DFT results

PBE0@PBE run on Nb2O5 (niobium pentoxide) (No. 55) finished: calculated minimum direct energy gap = 5.102 eV [experiment: Nb2O5 (orthorhombic, Pbam): band gap = 3.5 eV]
PBEsol run on MgCd2ZnO4 (No. 6), (100) in-plane biaxial strain of +1.6%, no out-of-plane cell relaxation finished: calculated minimum direct energy gap = 0.474 eV